Simulation summary

At the r2SCAN level, SrPd3P (P4/nmm) shows an average interband ε₂ between 800 and 2500 nm of 23.
According to r2SCAN, Zr6FeAl2 (P-62m) has a magnetic moment per atom of 0.00 μB per atom.
According to r2SCAN+rVV10 shifted to the HSE06 gap, BaLaInS4 (P2_1/m) has a computed onset–gap separation (E_onset − E_gap) of 1.04 eV, an energy at which direct absorption first reaches 10 per micrometre of 3.83 eV, an absorption coefficient at 589 nm from direct transitions of 0.00 per μm and a theoretical maximum power conversion efficiency of a 0.5 μm thick solar cell from direct absorption of 1.5 %.
According to r2SCAN+rVV10, C12H12FeO6 (P2_1/c) has a computed smallest direct gap of 0.25 eV.
According to r2SCAN, Ca2Ir4InSn3 (P-4m2) has a density of states at the Fermi level with spin-orbit coupling of 0.44 per eV per atom.
At the r2SCAN+rVV10 level, Ag3ZrTe4 (P-43m) shows an Ag 4d projected DOS at the Fermi level (states/eV per Ag atom) of 0.41, a Zr 4d projected DOS at the Fermi level (states/eV per Zr atom) of 0.86, a Te 5s projected DOS at the Fermi level (states/eV per Te atom) of 0.005 and a Te 5p projected DOS at the Fermi level (states/eV per Te atom) of 1.40.
At the r2SCAN level, Mg2RhIrSn4 (Amm2) shows an ε2 at 0.5 eV excluding the intraband (Drude) term of 31, an ε2 at 0.75 eV excluding the intraband (Drude) term of 24, an ε2 at 1 eV excluding the intraband (Drude) term of 16, an ε2 at 1.25 eV excluding the intraband (Drude) term of 18, an ε2 at 1.5 eV excluding the intraband (Drude) term of 22 and an ε2 at 2 eV excluding the intraband (Drude) term of 23.
At the r2SCAN level, Ti2Ir3Ga2 (R-3m) shows a Ti 3d projected DOS at the Fermi level (states/eV per Ti atom) of 0.30, an Ir 5d projected DOS at the Fermi level (states/eV per Ir atom) of 0.17, a Ga 4s projected DOS at the Fermi level (states/eV per Ga atom) of 0.036 and a Ga 4p projected DOS at the Fermi level (states/eV per Ga atom) of 0.16.